formula, system, theory, remark, result
a-InGaZnO4 at a low density of 4.75 g/cm³, "O atom (neighbours Ga at 1.81 Å (which has 4 O), In at 2.12 Å (6 O), In at 2.15 Å (6 O); 1.58 Å from the defect) at an O vacancy (charge +2; the missing O was bonded to 3 In and 1 Ga; nearest metals In at 2.0 Å, Ga at 2.2 Å, In at 2.4 Å, In at 2.8 Å and Zn at 3.5 Å)", r2SCAN ΔSCF, "not checked against measurements; a learned potential made the glass; without the cell's charged background, about 0.2 eV higher per unit of positive charge", core-level O 1s binding-energy shift (relative to its element's mean in the defect-free film) -0.29 eV
a-SiO2 functionalized with OH at 4.1 groups/nm², "O atom (in a molecule with no bond to the surface; bonded to H and C; accepting an H bond from O, donating an H bond to O) of intact adsorbed MeOH, adsorbate coverage of 0.69 per nm²", PBEsol ΔSCF on r2SCAN+rVV10 geometries, "not checked against measurements; one small patch, and a learned potential made the glass; the surface is metastable, as it has a lower form", core-level O 1s binding-energy shift (relative to O bonded to H and C in gaseous MeOH) -0.39 eV
HfO2/SiO2 on Si(001), O atom (bonded to 1 Si at 1.66 Å and 1 Hf at 1.99 Å with an angle of 130°; 2.7 Å from the defect's centre; 2.6 Å into the amorphous SiO2 from the SiO2/HfO2 interface nearest the channel's lower face) at an O vacancy (charge 0; 2.2 Å into the amorphous SiO2 from the Si/SiO2 interface at the channel's lower face) in a stack, r2SCAN ΔSCF on HSE06 geometries, atoms' shifts narrowly missed their lab check; one small model of the interface, core-level O 1s binding-energy shift (relative to the mean line inside the amorphous SiO2 on the channel's upper face without the defect) -1.61 eV